{"formula": "cubic zirconium nitride", "sg": "No. 225", "xc": "RPBE on rescaled r²SCAN geometries", "remark": "not checked against measurements", "bulk ballistic conductance per unit area along [10-1] at room temperature [×10¹⁵ S/m²]": 1.11}
{"formula": "hexagonal tungsten carbide", "sg": "No. 187", "xc": "PBEsol on rescaled r²SCAN geometries", "remark": "not checked against measurements", "bulk ballistic conductance per unit area along [11-20] at room temperature [×10¹⁵ S/m²]": 0.303}
{"formula": "cubic cobalt disilicide", "sg": "No. 225", "xc": "r²SCAN", "remark": "not checked against measurements", "bulk ballistic conductance per unit area along [100] at room temperature [×10¹⁵ S/m²]": 0.793}
{"formula": "Al3Sc", "sg": "Pm-3m", "xc": "PBEsol on rescaled r²SCAN geometries", "remark": "not checked against measurements", "bulk ballistic conductance per unit area along [110] at room temperature [×10¹⁵ S/m²]": 0.576}
{"formula": "cubic cobalt", "sg": "No. 225", "xc": "r²SCAN on rescaled PBEsol geometries", "remark": "not checked against measurements", "bulk ballistic conductance per unit area along [001] at room temperature [×10¹⁵ S/m²]": 1.26}
{"formula": "MoP", "sg": "P-6m2", "xc": "RPBE on rescaled r²SCAN geometries", "remark": "not checked against measurements", "bulk ballistic conductance per unit area along [2-1-10] at room temperature [×10¹⁵ S/m²]": 0.604}
{"formula": "Mo3Al", "sg": "Pm-3n", "xc": "r²SCAN", "remark": "not checked against measurements", "bulk ballistic conductance per unit area along [010] at room temperature [×10¹⁵ S/m²]": 0.575}
{"formula": "cubic tantalum", "sg": "No. 229", "xc": "r²SCAN", "remark": "not checked against measurements", "bulk ballistic conductance per unit area along [001] at room temperature [×10¹⁵ S/m²]": 1.76}